First-principles data

According to VASP (PBEsol with hybrid band edges), GaSb grown in a hydrogen ambient (10^−1 bar, 600 °C, anion share 0.85) with Zn at a doping level of 10^19.3 cm⁻³ and given a post-growth anneal at 400 °C has a log10 of the holes per cm³ of 19.30, a log10 of the solubility per cm³ of 20.36 and a supersaturation of -0.498 eV.

According to HSE06 defect energies in mass action, 4H-SiC, doped with 10^19.6 cm⁻³ Al and 10^19.8 cm⁻³ Ge, grown at 1750 °C with anion share 1 has a log10 of the holes per cm³ of 18.42 and a supersaturation of -0.0927 eV.

At the VASP (PBEsol with hybrid band edges) level, SnSe–SnS mixed crystal with 30% SnS and Na impurities at a density of 10^18.57 cm⁻³ (growth conditions: 300 °C, anion share 1) shows a log10 of the holes per cm³ of 18.59, a log10 of the solubility per cm³ of 19.51 and a supersaturation of -0.223 eV.

At the VASP (PBEsol with hybrid band edges) level, WSe2 with 10% WS2, doped with 10^20.7 cm⁻³ Nb, grown at 1100 °C with anion share 0.8 shows a log10 of the holes per cm³ of 20.70, an acceptor level of 0.144 eV, a log10 of the solubility per cm³ of 20.76 and a supersaturation of -0.0388 eV.

According to VASP (PBEsol), GaAs:Be ([Be] = 10^18.85 cm⁻³, growth temperature 480 °C, anion share 0.45) has a log10 of the holes per cm³ of 18.85, a log10 of the solubility per cm³ of 20.26 and a supersaturation of -0.476 eV.

According to HSE06 defect energies in mass action, GaSe:Zn ([Zn] = 10^17.8 cm⁻³, growth temperature 900 °C, anion share 0.9) has a log10 of the holes per cm³ of 16.13 and a supersaturation of -0.0590 eV.

According to VASP (PBEsol with hybrid band edges), Ga-doped Ge (10^16.7 cm⁻³) grown at 900 °C has a log10 of the holes per cm³ of 16.69.

According to HSE (33% exact exchange) defect energies in mass action, ZnTe, doped with 10^17.65 cm⁻³ P, grown at 450 °C with anion share 0.35 has a log10 of the holes per cm³ of 17.56.

According to VASP (PBEsol with hybrid band edges), Ga-doped Si (10^20.25 cm⁻³) grown at 700 °C has a log10 of the holes per cm³ of 20.22, an acceptor level of 0.0431 eV and a supersaturation of 0.538 eV.

At the VASP (PBEsol) level, 4H-SiC, doped with 10^20.15 cm⁻³ Al, grown at 2175 °C with anion share 1 shows a log10 of the holes per cm³ of 19.66, a log10 of the solubility per cm³ of 20.68 and a supersaturation of -0.540 eV.

According to our DFT code (r2SCAN), SnO:Na ([Na] = 10^16.3 cm⁻³, growth temperature 300 °C, anion share 1) has a log10 of the holes per cm³ of 19.35, an acceptor level of 0.0606 eV and a supersaturation of -0.350 eV.

According to HSE06 defect energies in mass-action equilibrium, magnesium-doped CuScO2 with a dopant concentration of 10^19.8 cm⁻³, grown at 1080 °C with anion and copper shares of 0.6 and 1 respectively has a log10 of the holes per cm³ of 19.02, a log10 of the compensating charge per cm³ of 17.23, a log10 of the solubility per cm³ of 20.15 and a supersaturation of -0.161 eV.

At the DFT code (r2SCAN) level, WSe2:Nb ([Nb] = 10^19 cm⁻³, growth temperature 700 °C, anion share 0.7) shows a log10 of the holes per cm³ of 18.62, an acceptor level of 0.0823 eV and a supersaturation of -0.772 eV.

According to our DFT code (r2SCAN), magnesium-doped CuGaO2 with a dopant concentration of 10^20.55 cm⁻³, grown at 500 °C with anion and copper shares of 0.7 and 1 respectively has a log10 of the holes per cm³ of 18.92.

According to VASP (PBEsol), ZnTe with 11% ZnSe, doped with 10^17.62 cm⁻³ P, grown at 1000 °C with anion share 0.31 has a log10 of the holes per cm³ of 18.41, an acceptor level of 0.0515 eV, a log10 of the solubility per cm³ of 20.19 and a supersaturation of -1.05 eV.

According to HSE06 defect energies in mass action, a 4H-SiC crystal grown in hydrogen (10^−1 bar, 1900 °C, anion share 1) with Al incorporated at 10^18.85 cm⁻³ (remark: hydrogen from H2 or its compound with the anion, whichever gives it the lower chemical potential) has a log10 of the holes per cm³ of 17.69, a log10 of the compensating charge per cm³ of 14.05 and a supersaturation of -0.878 eV.

According to our DFT code (r2SCAN), WS2:Nb ([Nb] = 10^20 cm⁻³, growth temperature 1100 °C, anion share 0.65) has a log10 of the holes per cm³ of 20.00, a log10 of the solubility per cm³ of 20.78 and a supersaturation of -0.521 eV.

At the HSE (33% exact exchange) defect energies with mass action level, ZnSe:Li ([Li] = 10^19.5 cm⁻³, growth temperature 1000 °C, anion share 1) shows a log10 of the holes per cm³ of 18.18, a log10 of the solubility per cm³ of 20.42 and a supersaturation of -0.175 eV.

At the DFT code (r2SCAN) level, magnesium-doped CuAlO2 with a dopant concentration of 10^18.5 cm⁻³, grown at 800 °C with anion and copper shares of 1 and 1 respectively shows a log10 of the holes per cm³ of 18.54, a log10 of the compensating charge per cm³ of 12.3 and a supersaturation of -0.842 eV.

At the VASP (PBEsol with hybrid band edges) level, CuI–CuBr mixed crystal with 25% CuBr and Li impurities at a density of 10^18.3 cm⁻³ (growth conditions: 225 °C, anion share 1) shows a log10 of the holes per cm³ of 18.73 and a log10 of the compensating charge per cm³ of 17.07.

According to our DFT code (r2SCAN), InSe:Cd ([Cd] = 10^17.5 cm⁻³, growth temperature 600 °C, anion share 0) has a log10 of the holes per cm³ of 6.584, an acceptor level of 0.0587 eV, a log10 of the compensating charge per cm³ of 17.76 and a supersaturation of -0.172 eV.

According to VASP (PBEsol with hybrid band edges), gallium-doped Si–20% Ge alloy grown at 700 °C with a dopant concentration of 10^19.02 cm⁻³ has a log10 of the holes per cm³ of 19.02, an acceptor level of 0.0361 eV, a log10 of the compensating charge per cm³ of 12.03 and a supersaturation of -0.114 eV.

At the DFT code (r2SCAN) level, Si:Ga,Sn grown at 900 °C with [Ga] = 10^19.1 cm⁻³ and [Sn] = 10^20 cm⁻³ shows a log10 of the holes per cm³ of 19.10, a log10 of the solubility per cm³ of 20.09 and a supersaturation of 0.0724 eV.

At the HSE (33% exact exchange) defect energies in mass action level, SnS, doped with 10^19 cm⁻³ Li, grown at 400 °C with anion share 1 and 10^−2.5 bar of hydrogen, annealed at 275 °C (remark: hydrogen from H2 or its compound with the anion, whichever gives it the lower chemical potential) shows a log10 of the holes per cm³ of 19.04, a log10 of the compensating charge per cm³ of 13.19, a log10 of the solubility per cm³ of 19.68 and a supersaturation of -0.191 eV.